Calculated properties

| crystal | symmetry | method | result |
|---|---|---|---|
| intermetallic SrCoSn3 | I4mm | r2SCAN meta-GGA | single-crystal elastic constant C11 105 GPa; single-crystal elastic constant C12 45.4 GPa; single-crystal elastic constant C13 50.4 GPa; single-crystal elastic constant C33 107 GPa; single-crystal elastic constant C44 25.5 GPa; single-crystal elastic constant C66 38.8 GPa |
| CuGeTeO6 | C2/c | r2SCAN meta-GGA | modulus of elasticity in shear 48.0 GPa; Young modulus 128 GPa; Poisson coefficient 0.33; crystallographic density Dx 6.14 g/cm³; bulk modulus under hydrostatic loading 115 GPa; universal anisotropy index A^U 3.2 |